DFT results

Calculations on TiZn3 (space group P63/mmc) with MS0 yield a density of states within about 0.2 eV of the Fermi level of 0.461 states/eV per atom.
With r²SCAN, we obtain for the (10-11) surface of La6Al7 (space group R-3m) (5.0 Å film) a density of states within about 0.2 eV of the Fermi level of 0.787 states/eV per atom.
Calculations on the (311) surface of L12 TaCo3 (space group Pm-3m) (6.5 Å film) with r²SCAN yield a density of states within about 0.2 eV of the Fermi level of 0.738 states/eV per atom, a spin polarisation near the Fermi level of -63.42 % and a largest spin moment on one atom of 1.769 μB.
Calculations on a (110) film of MgZrZn2 (about 9 Å thick, with Li for the outermost Mg) with HSE06 yield a density of states within about 0.2 eV of the Fermi level of 0.460 states/eV per atom.
With HSE06, we obtain for the Ca3PdAl3Ge2(10-10) surface (space group P-62m, #189) (6.0 Å film) (remark: doubtful) a density of states within about 0.2 eV of the Fermi level of 0.678 states/eV per atom.
Calculations on the (100) surface of Mg2LaSnGe (space group I4mm) (13.2 Å film) with PBEsol yield a density of states within about 0.2 eV of the Fermi level of 0.663 states/eV per atom.
Calculations on the SrAuP(11-20) surface (space group P-6m2, #187) (10.6 Å film) with r2SCAN+rVV10 yield a density of states within about 0.2 eV of the Fermi level of 0.087 states/eV per atom.
Calculations on the MgAu2Sn(1 1 0) surface (space group Fm-3m, #225) (9.5 Å film) with PBEsol yield a density of states within about 0.2 eV of the Fermi level of 0.349 states/eV per atom.